Calculated properties

indium gallium zinc oxide (InGaZnO$_{4}$) (space group P2/m, monoclinic), gallium-vacancy pair (GaZn–VIn), with its cations ordered, in its lowest form at each charge by HSE (remark: not checked against measurements) -> Ω$_{rel}$ for q = -2 with E$_{F}$ at the valence-band maximum -1.2 Å3, trace of the relaxation volume tensor for q = -2, E$_{F}$ at the CBM -8.6 Å3, gradient of formation energy against tensile biaxial strain, (001) plane, charge -2, p-type limit (E$_{F}$ at VBM) 7 meV/%, formation energy change per unit tensile strain under [100] uniaxial stress, q = -2, E$_{F}$ at the valence band maximum 22 meV/%
tin phosphide (SnP) (space group I4mm, tetragonal) by r2SCAN+SOC + Boltzmann transport (remark: the same calculation in r2SCAN missed its lab check) -> a-axis phonon-limited resistivity at 295 K 6.04 micro-ohm cm, c-axis phonon-limited resistivity at 295 K 47.5 micro-ohm cm, phonon-limited electrical resistivity at 295 K, averaged over directions 8.52 micro-ohm cm
Y3Ru (space group Pnma), r2SCAN structure, axes c < a < b by HSE06 + Boltzmann transport with a constant relaxation time (remark: the same calculation in r2SCAN missed its lab check on Hall coefficients for a constant mean free path) -> 295 K ordinary Hall coeff. (low field, B along a, − for electrons, + for holes) -2.69 ×10⁻¹⁰ m³/C, weak-field ordinary Hall coefficient at 295 K with the magnetic field along the b axis -5.04 ×10⁻¹⁰ m³/C, low-field ordinary Hall coefficient R$_{H}$ at 295 K for B ∥ c 2.88 ×10⁻¹⁰ m³/C, ordinary R$_{H}$ at 295 K (low-field limit, directional average, negative if electron-like) -1.62 ×10⁻¹⁰ m³/C
N impurity replacing O at the 180° DW on (010) in the polar o-phase (Pca2_1) of HfO$_{2}$, with the tetragonal pattern kept and the polar layers in register, at -1% biaxial strain across the polar axis, charge -1, defect at (0.25, 0.25, 0.25) of the non-polar parent's cell, 4-fold O site, one defect per 53 Å² of wall, wall moving with oxygen staying in its cation tetrahedron by r2SCAN on r2SCAN+rVV10 geometries (remark: not checked against measurements; uncorrected for its images' field, which can attract the wall) -> energy barrier for the domain wall to step through the defect in the easier direction 0.217 eV, energy barrier for the DW to step through the point defect, hard direction of motion 0.438 eV, ΔE$_{barrier}$ for the DW to pass the defect, overall, easier direction 0.448 eV, maximum cumulative energy rise as the domain wall passes the defect, harder direction 0.452 eV
hydroxylated monoclinic ZrO2(001), with 7.5 bridging OH per nm², reaction O-H* + Zr(NEtMe)4 → O-Zr(NEtMe)3* + HNEtMe (first ligand exchange), 1.07 nm² cell by RPBE//r2SCAN+rVV10 (remark: r2SCAN+rVV10 missed its lab check on barriers; crowded by its periodic images) -> activation energy with respect to the adsorbed reactant 0.06 eV, transition-state energy relative to the separated reactants 1.69 eV, backward barrier from the adsorbed products 0.30 eV
rutile TiO$_{2}$, ruthenium incorporated on the titanium sublattice (RuTi), with the pure elements as reservoirs by HSE (remark: a hybrid suits this metal reservoir poorly; not checked against measurements) -> E$_{form}$ at the VBM (q = 0) 6.56 eV, E$_{form}$ at the VBM (q = -1) 8.71 eV, E$_{form}$ at the VBM (q = -2) 11.44 eV
reaction of HF$_{2}$⁻ with Ge(GeH$_{3}$)$_{2}$(OH)-H (a germanium cluster model) in water that breaks the Ge–H bond, 3 further explicit waters, etchant at 1 mol/L, associative path by ωB97M-V/C-PCM//B3LYP-D4 (remark: this method missed its lab check) -> ΔG$_{RC}$ relative to isolated reactants (T = 25 °C) 27.8 kJ/mol, ΔG(INT) vs. separated reactants (adduct, 25 °C) 37.3 kJ/mol, ΔG$_{TS2}$ (Ge-H breaking + H transfer, T = 25 °C, relative to the free reactants) 120.0 kJ/mol, ΔG of the product complex vs. separated reactants (25 °C) 10.0 kJ/mol
bulk HfF4 (space group C2/c), etch reaction HfF4(s) + 2 HBr(g) → HfF2Br2(g) + 2 HF(g) by rev-vdW-DF2//r2SCAN+rVV10 (remark: only r2SCAN+rVV10 has a lab check's verdict) -> net reaction energy per atom removed 2.42 eV
a-SiO$_{2}$ with a surface OH coverage of 4.1 per nm², reaction Ru(PhEt)(Et-chd) → Ru(PhEt)* + Et-chd (Ru(PhEt)(Et-chd) = (1-ethyl-1,4-cyclohexadiene)(ethylbenzene)ruthenium) at a full inhibitor layer of (dimethylamino)trimethylsilane (bound by SiMe3(NMe2) + H* → SiC3H9* + C2H7N; 2.8 per nm²), less one molecule per cell,, 1.45 nm² cell, gas at 10 Pa by transition-state theory on r2SCAN+rVV10 (remark: not checked against measurements; from a constrained structure, not a true saddle; one patch of a glass that a learned potential made; the constraint may raise the top; the slab has a lower form; the top is only rough; with estimated vibrations) -> log10 of the forward prefactor in s⁻¹ at 250 °C, with the adsorbed state as the initial state 13.1, log10 of the first-order rate constant for reaction of the adsorbed species, in s⁻¹, at 250 °C -17.9
BH adsorbed on the Ir(211) surface by RPBE//rev-vdW-DF2 (remark: the same calculation in rev-vdW-DF2 missed its lab check) -> formation energy w.r.t. BH$_{3}$(g) + H$_{2}$(g) -2.18 eV
bulk Ge (Fd-3m) containing Bi_Ge defects at a site fraction of 1.56% (6.8×10²⁰ cm⁻³), periodic array of neutral dopants, at the undoped r2SCAN lattice, no spin-orbit coupling, conduction band edge taken at L by r²SCAN (remark: not checked against measurements) -> VBM shift upon doping, with host-core alignment -0.038 eV, unfolded spectral weight of the valence band maximum 99 %, Bi-projected weight of the valence-band edge 2.3 %, CBM shift upon doping, with host-core alignment -0.074 eV, spectral weight retained by the conduction band edge 96 %, percentage contribution of bismuth to the conduction band minimum (CBM) 2.6 %
amorphous phase of In-Ga-Zn-O with 1:1:2 cation stoichiometry, Zn atom (neighbours O at 1.87, 1.95, 2.02 and 2.11 Å; nearest metal Ga at 2.76 Å; 4.25 Å from the defect) at an O vacancy (charge +1; the missing O was bonded to 2 In and 1 Ga; nearest metals In at 2.1 Å, Ga at 2.5 Å, In at 2.6 Å, Zn at 3.1 Å and In at 4.0 Å) by HSE06 on r2SCAN geometries (remark: a learned potential made the glass; this form is never the stable one in HSE06) -> s-projected atomic spin population (PAW sphere) 0.007 electrons, l = 1 projected spin population in the atom's PAW augmentation sphere 0.006 electrons, net spin of d character in the atom's projector augmented-wave sphere 0.000 electrons